Within optB88-vdW//rev-vdW-DF2, the reaction Ti(N(CH3)2)2(C2H4)Cl* → Ti(N(CH3)2)2Cl* + C2H4* on Al-terminated Al3Ti(110) (remark: this method puts whole depositions too far uphill) is found to have an energy change of the surface reaction, each species adsorbed on its own of -0.13 eV.

a free-standing HfO₂ slab (parent phase: monoclinic P21/c, orientation: (111), cation layers: 5) (bare slab, in-plane cell relaxed, areas from the unrelaxed cell) was studied in r2SCAN+rVV10 (remark: not checked against measurements), where its mean QTAIM charge of the cations in cation plane 1 from the surface (top and bottom averaged) equals 2.62 e, its mean QTAIM charge of the cations in cation plane 2 from the surface (top and bottom averaged) equals 2.65 e and its mean QTAIM charge of the cations in cation plane 3 from the surface (top and bottom averaged) equals 2.65 e.

HfO₂ in the antipolar Pbca phase with Sc substituting on 6.25% of cation sites and O-site vacancies on 1.56% (compensating) plus 3.12% (uncompensated) of O sites (cell and ions relaxed to zero stress, single Hf₃₀Sc₂O₆₁ SQS cell) was studied in DFT-r2SCAN (remark: not checked against measurements), where its E − E_Pca2_1 equals -11.3 meV per formula unit.

the gas-phase dissociative electron attachment e⁻ + SnH(CF3) → Sn(CF3) + H⁻ was studied in ωB97M-V//ωB97X-D3(BJ) (remark: not checked against measurements), where its thermodynamic threshold energy at 0 K equals 1.83 eV.

wurtzite GaN with Y on 33.3% of the cation sites ((0001) film at 0% biaxial strain, one quasi-random Ga32Y16N48 cell, lowest unconstrained path found for polarization reversal in 48 formula units) was studied in r2SCAN+rVV10, where its transition-state cell volume normalised by the number of cation sites equals 27.07 Å^3, its c/a at the transition state equals 1.594 and its calculated band gap (at the transition state) equals 2.0 eV.

a layer of bromine atoms adsorbed on the silicon-terminated (021) face of ZrSi₂ (indexed with c < a < b) (0.92 nm² of surface per periodic cell) was studied in rev-vdW-DF2 (remark: not checked against measurements), where its E_form per adsorbate (mean, 1.1 nm⁻², Br₂(g) reference) equals -2.24 eV, its E_form per adsorbate (mean, 2.2 nm⁻², Br₂(g) reference) equals -2.22 eV, its E_form per adsorbate (mean, 3.3 nm⁻², Br₂(g) reference) equals -2.19 eV, its E_form per adsorbate (mean, 4.4 nm⁻², Br₂(g) reference) equals -2.05 eV, its E_form per adsorbate (mean, 5.5 nm⁻², Br₂(g) reference) equals -1.96 eV and its E_form per adsorbate (mean, 6.6 nm⁻², Br₂(g) reference) equals -1.89 eV.

Within RPBE, Ru-site Nb in RuAl [Pm-3m, no. 221] (remark: not checked against measurements) is found to have a formation energy relative to the most stable Nb site in the extreme Ru-rich limit, where a native defect has zero formation energy of 2.77 eV, a formation energy relative to the most stable Nb site in the extreme Al-rich limit, where a native defect has zero formation energy of 0.69 eV and a relative formation energy of Nb (most stable site = 0) at chemical potentials midway between the two limits of 1.73 eV.

A Zn atom (bonded to 5 O; 2.48 Å from the defect) at interstitial H (charge +1; as a hydroxyl; nearest metals Zn at 2.5 Å, Zn at 2.5 Å, In at 2.6 Å, Zn at 2.7 Å and In at 2.7 Å) in amorphous 1:1:4 indium-gallium-zinc oxide was studied in HSE06 on r2SCAN geometries (remark: such values missed their lab check; a learned potential made the glass; includes a lasting rearrangement of the glass), where its ⁶⁷Zn quadrupole coupling constant (C_Q) equals -6.9 MHz.

(Sc, Ta)-codoped t-Hf₀.₅Zr₀.₅O₂ (P42/nmc) with dopants on 6.25% and 6.25% of cation sites, respectively (cell and ions relaxed to zero stress, single Hf₁₄Zr₁₄Sc₂Ta₂O₆₄ SQS cell) was studied in DFT-r2SCAN (remark: the same calculation in r2SCAN+rVV10 missed its lab check), where its mean static k value at fixed strain equals 70.6, its lowest principal clamped static permittivity ε^S equals 18.3, its intermediate principal static dielectric constant at constant strain equals 92.6 and its maximum principal value of the clamped static dielectric tensor (constant strain) equals 101.0.

Within RPBE//r2SCAN+rVV10, the etch reaction NiCl2(s) + 2 HBr(g) → NiBr2(g) + 2 HCl(g) of solid NiCl₂ [R-3m] (remark: only r2SCAN+rVV10 has a lab check's verdict) is found to have a total reaction energy per atom removed of 0.55 eV.

Within B2GP-PLYP-D3(BJ)//ωB97X-D3(BJ), the gas-phase dissociative electron attachment e⁻ + ZrF(NMe2) → Zr(NMe2)⁻ + F (remark: not checked against measurements; a ground state's spin is unsure; spin-contaminated) is found to have a thermodynamic threshold energy at 0 K of 6.34 eV.

a 0°-aligned SnSe₂-on-HfSe₂ heterobilayer shifting laterally from AbC AbC to AbC BcA registry (anion positions in capital letters, lowest plane first, strained to remove the lattice mismatch) was studied in HSE06-D3(BJ) on r2SCAN+rVV10 geometries (remark: not checked against measurements), where its change in the electrostatic potential jump, upper minus lower vacuum equals -35.6 mV and its switchable 2D polarization (half the absolute change in out-of-plane dipole moment per unit area) equals 0.158 pC/m.